Computed values

Task: estimate the r2SCAN result for cubic SrTiO$_3$ (Pm-3m) with a 6.25% Ce fraction on the Sr sublattice (1.0×10²¹ cm⁻³) (periodic charge-neutral doping, pristine r2SCAN lattice constants, SOC not included) (remark: not checked against measurements; forms that distort the whole host were lower).
Answer: calculated mean energy of the majority-spin Ce f level in the gap (above the valence band edge) 1.87 eV, calculated bottom of the majority-spin Ce f level in the gap (above the valence band edge) 1.85 eV, calculated top of the majority-spin Ce f level in the gap (above the valence band edge) 1.88 eV, filling of the majority-spin Ce f level in the gap 100 % and share on Ce of the majority-spin Ce f level in the gap 95 %

Q: What does HSE06 on r2SCAN geometries give for substitutionally Ce-doped MgZnO$_2$ (Pmc21, 6.25% of Mg sites, 1.3×10²¹ cm⁻³) (ordered-alloy model without spin-orbit coupling, periodic arrangement of neutral dopant atoms, undoped bulk r2SCAN cell dimensions) (remark: not checked against measurements)?
A: The calculated mean energy of the majority-spin Ce f level in the gap (above the valence band edge) is 2.44 eV, the calculated bottom of the majority-spin Ce f level in the gap (above the valence band edge) is 2.43 eV, the calculated top of the majority-spin Ce f level in the gap (above the valence band edge) is 2.44 eV, the filling of the majority-spin Ce f level in the gap is 100 % and the share on Ce of the majority-spin Ce f level in the gap is 99 %.